Computed values

- polar orthorhombic (Pca21) ZrO2 with Ti on 3.12% of the cation sites, stress-free, one quasi-random Zr31TiO64 cell: r²SCAN mean static permittivity (at fixed strain) 27.3, static permittivity along the long axis a (at fixed strain) 22.6, static permittivity along b (at fixed strain) 29.6, static permittivity along the polar axis c (at fixed strain) 29.6
- Gd/F co-substituted polar orthorhombic Hf0.5Zr0.5O2, Gd at 3.12% of the cation sublattice and F at 1.56% of the anion sublattice, stress-free, Zr16Hf15GdO63F SQS supercell, one configuration: LDA mean static permittivity (at fixed strain) 22.7, static permittivity along the long axis a (at fixed strain) 20.0, static permittivity along b (at fixed strain) 24.8, static permittivity along the polar axis c (at fixed strain) 23.3
- rutile TiO2 supercell (8 formula units) containing 1 oxygen vacancy and 2 Ga substituting for Ti, most stable structure found, P1 symmetry, monodomain (101) film epitaxially constrained to MoO2, axes referred to ideal rutile, evaluated at fixed strain and 0 K: r²SCAN+rVV10 with PBEsol's Born charges and ε∞ (remark: this method missed its lab check; for one orientation of the dopants; undoped rutile TiO2 comes out much too soft) mean static permittivity 76.1, static permittivity normal to the film 48.9, static permittivity along a 59.6, static permittivity along b 116, static permittivity along c 53.0
- polar orthorhombic HfO2 (space group Pca2_1) with 3.12% of the cations replaced by Sc and 3.12% by Nb, stress-free, Hf30ScNbO64 SQS supercell, one configuration: PBEsol mean static permittivity (at fixed strain) 22.9, static permittivity along the long axis a (at fixed strain) 20.5, static permittivity along b (at fixed strain) 25.3, static permittivity along the polar axis c (at fixed strain) 22.9